When 2H-silver aluminate is calculated with evGW0, the calculated band gap Eg is 3.16 eV. As measured, AgAlO2 (orthorhombic β, Pna21) has a band gap of 2.95 eV.

We ran r2SCANh on Ca7PbTi8Te8O48 [P312] and found that its calculated band gap Eg is 3.04 eV.